Calculated properties

According to DFT (PBEsol), NiB (nickel monoboride) [P6$_{3}$/mmc, no. 194] (biaxially strained by +1% in the (0001) plane) has a perpendicular strain ε$_{⊥}$ along the (0001) normal of -1.130 %.
According to r2SCAN meta-GGA, a sheet of WVS4 has a work function φ of 6.00 eV.
According to DFT (PBEsol), ordered Sn$_{0.0625}$Si$_{0.4375}$Ge$_{0.5}$ [P$\bar{4}$m2, no. 115] has a V/N of 22.0 A^3/atom.
According to DFT (PBEsol), the indium gallium selenide InGaSe$_{3}$ [C2/m, no. 12] has a directionally averaged hole effective mass (harmonic mean) of 0.538 mₑ.
According to PBE+D3(BJ), HfPtSe3Te [P3m1] (-1% biaxial strain in the (0001) plane) has a DOS within ~0.2 eV of E$_{F}$ of 0.205 states/eV per atom, an E$_{strained}$ − E$_{unstrained}$ of 2.135 meV/atom and an average in-plane normal stress (+ tensile, − compressive) of -1.422 GPa.
According to SevenNet-0+D3(BJ) (machine-learned potential), the sodium tantalum niobium oxide Na$_{2}$TaNbO$_{6}$ [R3, no. 146] (+3% biaxial strain parallel to (0001), zero out-of-plane strain) (remark: without LO-TO splitting) has a top zone-centre optical mode of 885 cm^-1.
At the DFT (PBEsol) level, KLaAsCl [R3m, no. 160] shows a m$_{e}$* of 1.03 mₑ.
According to MACE-MPA-0 (machine-learned potential), Hf$_{2}$SnSiO$_{8}$ [I$\bar{4}$m2, no. 119] has a heat of formation of -2.91 eV atom⁻¹.